Calculated properties

## GeSiO4 (Cmmm), N substituting for O (next to 1 Ge and 2 Si), under +2% of biaxial strain in the (001) plane ({001} on the underlying tetragonal axes), 6.25% N
GGA-PBEsol results
remark: doubtful
largest spin moment on one atom: 0.295 μB

## NiAs2O4 (P4_2/mbc)
WC results
largest spin moment on one atom: 1.556 μB